rutile SnO$_{2}$ [P4$_{2}$/mnm], substitutional Zn on the Sn site, charge -2, no free-carrier scattering, 1e20 defects/cm³, 300 K, relaxation-time approximation by PBEsol (partly with r²SCAN force constants) + T-matrix and Boltzmann transport (remark: the same calculation in r2SCAN missed its lab check on dopants that give free carriers; the defect's scattering is probably a little low; the change in the bonds probably reaches beyond the atoms calculated) => 50% accumulation frequency of the lattice thermal conductivity 2.7 THz, phonon mean free path at 50% cumulative thermal conductivity 62 nm
B3 AlSb, substitutional Be on the Al site, charge -1, no free-carrier scattering, 1e20 defects/cm³, 300 K, relaxation-time approximation by HSE06 (partly with r²SCAN force constants) + T-matrix and Boltzmann transport (remark: the same calculation in r2SCAN missed its lab check on dopants that give free carriers; the defect's scattering is probably a little low) => 50% accumulation frequency of the lattice thermal conductivity 1.6 THz, phonon mean free path at 50% cumulative thermal conductivity 320 nm
4H-SiC [P63mc], interstitial B, 4H polytype, charge +1, no free-carrier scattering, 1e20 defects/cm³, 300 K, relaxation-time approximation by r²SCAN + T-matrix and Boltzmann transport (remark: this method missed its lab check on dopants that give free carriers; the defect's scattering is probably a little low) => 50% accumulation frequency of the lattice thermal conductivity 3.6 THz, phonon mean free path at 50% cumulative thermal conductivity 1100 nm
monoclinic HfO$_{2}$ [P2$_{1}$/c], 300 K, relaxation-time approximation by r²SCAN + Boltzmann transport (3- and 4-phonon and isotope scattering) (remark: the host's anharmonic force constants fit less well than usual) => 10% accumulation frequency of the lattice thermal conductivity 0.72 THz, 50% accumulation frequency of the lattice thermal conductivity 2.3 THz, 90% accumulation frequency of the lattice thermal conductivity 7.0 THz
3C-GaP, substitutional F on the P site, neutral, F relaxed off the site, like an interstitial beside a vacancy, 1e20 defects/cm³, 300 K, relaxation-time approximation by PBEsol (partly with r²SCAN force constants) + T-matrix and Boltzmann transport (remark: the same calculation in r2SCAN missed its lab check; rough, as an atom is too loosely held to be harmonic) => 50% accumulation frequency of the lattice thermal conductivity 1.2 THz, phonon mean free path at 50% cumulative thermal conductivity 580 nm
c-Si, substitutional Pb atom, neutral, 1e20 defects/cm³, 300 K, relaxation-time approximation by PBEsol (partly with r²SCAN force constants) + T-matrix and Boltzmann transport (remark: the same calculation in r2SCAN missed its lab check) => 50% accumulation frequency of the lattice thermal conductivity 3.3 THz, phonon mean free path at 50% cumulative thermal conductivity 86 nm
diamond (C), substitutional Pd atom, charge -1, 3 unpaired electrons, no free-carrier scattering, 1e20 defects/cm³, 300 K, relaxation-time approximation by r²SCAN + T-matrix and Boltzmann transport (remark: this method missed its lab check on dopants that give free carriers; leaves out scattering by the defect's spin or reorientation) => 50% accumulation frequency of the lattice thermal conductivity 12 THz, phonon mean free path at 50% cumulative thermal conductivity 170 nm
zincblende InP, substitutional O on the P site, charge +1, no free-carrier scattering, 1e20 defects/cm³, 300 K, relaxation-time approximation by r²SCAN + T-matrix and Boltzmann transport (remark: this method missed its lab check on dopants that give free carriers; the defect's scattering is probably a little low; the change in the bonds probably reaches beyond the atoms calculated) => 50% accumulation frequency of the lattice thermal conductivity 1.3 THz, phonon mean free path at 50% cumulative thermal conductivity 510 nm
zincblende BP, substitutional Mo on the B site, charge -1, no free-carrier scattering, 1e20 defects/cm³, 300 K, relaxation-time approximation by PBEsol (partly with r²SCAN force constants) + T-matrix and Boltzmann transport (remark: the same calculation in r2SCAN missed its lab check on dopants that give free carriers; from a small supercell, whose images affect the defect strongly) => 50% accumulation frequency of the lattice thermal conductivity 5.0 THz, phonon mean free path at 50% cumulative thermal conductivity 150 nm
zincblende GeSi, substitutional Sb on the Si site, ordered model, charge +1, no free-carrier scattering, 1e20 defects/cm³, 300 K, relaxation-time approximation by PBEsol (partly with r²SCAN force constants) + T-matrix and Boltzmann transport (remark: the same calculation in r2SCAN missed its lab check on dopants that give free carriers; the real, disordered material conducts heat much less well) => 50% accumulation frequency of the lattice thermal conductivity 1.4 THz, phonon mean free path at 50% cumulative thermal conductivity 550 nm
beta-Ga$_{2}$O$_{3}$ [C2/m], substitutional Fe on the Ga site, octahedral Ga site, charge +2, 3 unpaired electrons, no free-carrier scattering, 1e20 defects/cm³, 300 K, relaxation-time approximation by HSE06 (partly with r²SCAN force constants) + T-matrix and Boltzmann transport (remark: the same calculation in r2SCAN missed its lab check on dopants that give free carriers; the defect's scattering is probably a little low; leaves out scattering by the defect's spin or reorientation; the change in the bonds probably reaches beyond the atoms calculated) => 50% accumulation frequency of the lattice thermal conductivity 2.1 THz, phonon mean free path at 50% cumulative thermal conductivity 74 nm
w-AlN, substitutional Pt on the Al site, charge -3, Pt relaxed off the site, no free-carrier scattering, 1e20 defects/cm³, 300 K, relaxation-time approximation by r²SCAN + T-matrix and Boltzmann transport (remark: this method missed its lab check on dopants that give free carriers; the defect's scattering is probably a little low) => 50% accumulation frequency of the lattice thermal conductivity 6.2 THz, phonon mean free path at 50% cumulative thermal conductivity 39 nm
cubic InAs [F-43m], substitutional S on the As site, charge +1, no free-carrier scattering, 1e20 defects/cm³, 300 K, relaxation-time approximation by r²SCAN + T-matrix and Boltzmann transport (remark: this method missed its lab check on dopants that give free carriers; the defect's scattering is probably a little low; the host's gap nearly or wholly closes in this functional) => 50% accumulation frequency of the lattice thermal conductivity 1.1 THz, phonon mean free path at 50% cumulative thermal conductivity 390 nm
monoclinic ZrO2 [P21/c], vacancy on Zr's site, charge -4, no free-carrier scattering, 1e20 defects/cm³, 300 K, relaxation-time approximation by r²SCAN + T-matrix and Boltzmann transport (remark: this method missed its lab check on dopants that give free carriers; the defect's scattering is probably a little low; the change in the bonds probably reaches beyond the atoms calculated; the host's anharmonic force constants fit less well than usual; a lower structure may have been missed; this charge state may not be the stable one) => 50% accumulation frequency of the lattice thermal conductivity 2.9 THz, phonon mean free path at 50% cumulative thermal conductivity 11 nm
wurtzite ZnO [P63mc], C on O's site, neutral, 2 unpaired electrons, 1e20 defects/cm³, 300 K, relaxation-time approximation by r²SCAN + T-matrix and Boltzmann transport (remark: this method missed its lab check; leaves out scattering by the defect's spin or reorientation; the change in the bonds probably reaches beyond the atoms calculated) => 50% accumulation frequency of the lattice thermal conductivity 2.3 THz, phonon mean free path at 50% cumulative thermal conductivity 67 nm
Mg1 O1 [Fm-3m], substitutional N on the O site, charge -1, no free-carrier scattering, 1e20 defects/cm³, 300 K, relaxation-time approximation by PBEsol (partly with r²SCAN force constants) + T-matrix and Boltzmann transport (remark: the same calculation in r2SCAN missed its lab check on dopants that give free carriers; the defect's scattering is probably a little low) => 50% accumulation frequency of the lattice thermal conductivity 6.3 THz, phonon mean free path at 50% cumulative thermal conductivity 38 nm
zinc-blende GaAs [F-43m], F on As's site, charge +2, F relaxed off the site, no free-carrier scattering, 1e20 defects/cm³, 300 K, relaxation-time approximation by PBEsol (partly with r²SCAN force constants) + T-matrix and Boltzmann transport (remark: the same calculation in r2SCAN missed its lab check on dopants that give free carriers; the defect's scattering is probably a little low) => 50% accumulation frequency of the lattice thermal conductivity 1.1 THz, phonon mean free path at 50% cumulative thermal conductivity 180 nm
zincblende AlAs, substitutional Si on the Al site, charge +1, no free-carrier scattering, 1e20 defects/cm³, 300 K, relaxation-time approximation by r²SCAN + T-matrix and Boltzmann transport (remark: this method missed its lab check on dopants that give free carriers; the defect's scattering is probably a little low) => 50% accumulation frequency of the lattice thermal conductivity 2.2 THz, phonon mean free path at 50% cumulative thermal conductivity 360 nm
diamond-cubic Ge [Fd-3m], substitutional Ru atom, neutral, 1e20 defects/cm³, 300 K, relaxation-time approximation by HSE06 (partly with r²SCAN force constants) + T-matrix and Boltzmann transport (remark: the same calculation in r2SCAN missed its lab check; from a small supercell, whose images affect the defect strongly) => 50% accumulation frequency of the lattice thermal conductivity 1.2 THz, phonon mean free path at 50% cumulative thermal conductivity 750 nm
wurtzite GaN [P63mc], Zn on Ga's site, charge -1, no free-carrier scattering, 1e20 defects/cm³, 300 K, relaxation-time approximation by r²SCAN + T-matrix and Boltzmann transport (remark: this method missed its lab check on dopants that give free carriers; the defect's scattering is probably a little low) => 50% accumulation frequency of the lattice thermal conductivity 2.7 THz, phonon mean free path at 50% cumulative thermal conductivity 580 nm
Ga1 In1 O4 Zn1 [R3m], substitutional Y on the In site, ordered model, neutral, 1e20 defects/cm³, 300 K, relaxation-time approximation by r²SCAN + T-matrix and Boltzmann transport (remark: this method missed its lab check; the real, disordered material conducts heat much less well) => 50% accumulation frequency of the lattice thermal conductivity 1.7 THz, phonon mean free path at 50% cumulative thermal conductivity 180 nm
β-Si$_{3}$N$_{4}$, substitutional Mn on the Si site, charge -2, 5 unpaired electrons, no free-carrier scattering, 1e20 defects/cm³, 300 K, relaxation-time approximation by PBEsol (partly with r²SCAN force constants) + T-matrix and Boltzmann transport (remark: the same calculation in r2SCAN missed its lab check on dopants that give free carriers; the defect's scattering is probably a little low; leaves out scattering by the defect's spin or reorientation; may not be converged in the phonon mesh; this method makes the pure crystal's conductivity far too high) => 50% accumulation frequency of the lattice thermal conductivity 2.6 THz, phonon mean free path at 50% cumulative thermal conductivity 270 nm
c-BAs, substitutional Sb on the B site, charge +2, no free-carrier scattering, 1e20 defects/cm³, 300 K, relaxation-time approximation by HSE06 (partly with r²SCAN force constants) + T-matrix and Boltzmann transport (remark: the same calculation in r2SCAN missed its lab check on dopants that give free carriers; from a small supercell, whose images affect the defect strongly) => 50% accumulation frequency of the lattice thermal conductivity 4.5 THz, phonon mean free path at 50% cumulative thermal conductivity 230 nm
bixbyite In2O3 [Ia-3], Be on In's site, C2-symmetric In site, charge -1, Be relaxed off the site, no free-carrier scattering, 1e20 defects/cm³, 300 K, relaxation-time approximation by r²SCAN + T-matrix and Boltzmann transport (remark: this method missed its lab check on dopants that give free carriers; the defect's scattering is probably a little low) => 50% accumulation frequency of the lattice thermal conductivity 1.3 THz, phonon mean free path at 50% cumulative thermal conductivity 110 nm